{"formula": "LaZnGeI", "sg": "R-3m", "xc": "LDA", "calculated smallest direct gap [eV]": 0.709}
{"formula": "VFeNi2", "sg": "P4/mmm", "case": "+1% biaxial strain in the (001) plane", "xc": "BEEF-vdW", "remark": "doubtful", "volume [Å³ per atom]": 12}
{"formula": "Ca4GeTe2S3", "sg": "C2", "case": "-0.8% uniaxial strain along [100]", "xc": "SevenNet-l3i5 (machine-learned potential)", "volume [Å³ per atom]": 27}
{"formula": "Sc6TeO12", "sg": "R-3", "xc": "evGW@r2SCAN", "calculated band gap [eV]": 6.8}
{"formula": "PbS2", "sg": "P4/nmm", "xc": "PBEsol", "volume [Å³ per atom]": 22}
{"formula": "Ru2Cu3", "sg": "R-3m", "xc": "PET-OMat-S (machine-learned potential)", "shear modulus (Hill average) [GPa]": 77.22, "Young's modulus (Hill average) [GPa]": 202.4, "elastic constant C11 [GPa]": 320.9, "elastic constant C12 [GPa]": 121.2, "elastic constant C13 [GPa]": 109.8, "elastic constant C33 [GPa]": 284.8}
{"formula": "Ca2MnBiO6", "sg": "C2/m", "case": "-1.6% uniaxial strain along [010]", "xc": "PBEsol", "calculated band gap [eV]": 0.0}
{"formula": "BaSrMgH6", "sg": "P3m1", "xc": "PET-MAD-S 1.6 (machine-learned potential)", "shear modulus (Hill average) [GPa]": 37.29, "Young's modulus (Hill average) [GPa]": 87.51, "elastic constant C11 [GPa]": 95.99, "elastic constant C12 [GPa]": 18.43, "elastic constant C13 [GPa]": 22.12, "elastic constant C33 [GPa]": 85.03}
{"formula": "Zn4SSe2Te", "sg": "R3m", "xc": "r2SCAN", "volume [Å³ per atom]": 23}
{"formula": "LuPd5Ge2", "sg": "Immm", "xc": "PET-OMat-S (machine-learned potential)", "remark": "without LO-TO splitting", "top optical phonon [cm⁻¹]": 265}
{"formula": "VGaF3", "sg": "Pm-3m", "xc": "r2SCAN", "energy of formation [eV per atom]": -2.4}
{"formula": "NbMn3Te4", "sg": "P-43m", "xc": "PET-OMat-S (machine-learned potential)", "bulk modulus [GPa]": 23}
{"formula": "ordered Cd0.25Hg0.75S", "sg": "I-42m", "xc": "r2SCANh", "calculated band gap [eV]": 0.7}
{"formula": "Fe7Mn3", "sg": "P3m1", "xc": "r2SCAN", "remark": "doubtful: the cells may be in different spin or electronic states, so their differences needn't come from the stated change", "volume [Å³ per atom]": 10}
{"formula": "CaAuO2", "sg": "Cmmm", "xc": "r2SCAN", "density [g/cm³]": 8.033, "lattice constant a [Å]": 7.004, "lattice constant b [Å]": 9.643, "lattice constant c [Å]": 3.294, "mean distance from the Ca site to its 6 nearest neighbours [Å]": 2.440}
{"formula": "calcium hafnate", "sg": "R-3", "xc": "MACE-MPA-0 (machine-learned potential)", "bulk modulus [GPa]": 125}
{"formula": "LiLuTe2", "sg": "R-3m", "xc": "PBEsol", "remark": "without LO-TO splitting", "top optical phonon [cm⁻¹]": 220}
{"formula": "orpiment (arsenic(III) sulfide)", "case": "-1% biaxial strain in the (010) plane", "xc": "rev-vdW-DF2", "mean electron mass [electron masses]": 1.65}
{"formula": "Mo4Ru6CoNi", "sg": "Cm", "case": "+1.5% uniaxial strain along [001]", "xc": "PBEsol", "density of states within about 0.4 eV of the Fermi level [states/eV per atom]": 1.038, "energy relative to the unstrained cell [meV/atom]": 2.921, "uniaxial stress, positive in tension [GPa]": 4.675}
{"formula": "Hf2Ti2Cr3N7", "sg": "R3m", "xc": "MACE-MPA-0 (machine-learned potential)", "volume [Å³ per atom]": 10}
{"formula": "Ta4Nb3W", "sg": "P4/mmm", "xc": "LDA", "calculated band gap [eV]": 0.0}
{"formula": "anti-CdI2-type dititanium oxide", "xc": "WC", "density of states within about 0.2 eV of the Fermi level [states/eV per atom]": 0.362, "mean Fermi velocity [10⁵ m/s]": 3.726}
{"formula": "K2TaSBr5", "sg": "I4mm", "xc": "HSE06", "calculated band gap [eV]": 2.8}
{"formula": "C17H22B10", "sg": "P-1", "case": "at 1.5 GPa", "xc": "PBEsol+D3(BJ)", "remark": "doubtful", "hole mass (harmonic mean over directions) [m_e]": 3.225}
{"formula": "NbCo3", "sg": "I4/mmm", "case": "at 6 GPa", "xc": "PBEsol+SOC", "density of states within about 0.2 eV of the Fermi level [states/eV per atom]": 1.121, "largest spin moment on one atom [μB]": 0.801, "largest orbital moment on one atom, in size [μB]": 0.039}
{"formula": "Ti4Ru2Fe4Ir2Zn3Ga", "sg": "Fmm2", "case": "at 6 GPa", "xc": "r2SCAN", "longest distance from Fe to its first shell of neighbours [Å]": 2.621, "change in volume [%]": -3.944}
{"formula": "FeZn6", "sg": "Fm-3m", "case": "no spin", "xc": "PBEsol", "volume [Å³ per atom]": 14}
{"formula": "SbNiO3", "sg": "Pnma", "xc": "PBEsol", "remark": "not the ground state; doubtful", "volume [Å³ per atom]": 11}
{"formula": "CsHN2MoO9", "sg": "P21/c", "xc": "r2SCAN", "mean distance from the N site to its 4 nearest neighbours [Å]": 1.521}
{"formula": "Zr2NbReS8", "sg": "Imm2", "xc": "rVV10", "volume [Å³ per atom]": 21}
{"formula": "FeCoNi", "sg": "Pnma", "xc": "PBEsol", "remark": "without LO-TO splitting", "top optical phonon [cm⁻¹]": 295}
{"formula": "Zr4RuRh", "sg": "P4/mmm", "xc": "LDA+SOC", "density of states within about 0.2 eV of the Fermi level [states/eV per atom]": 0.825}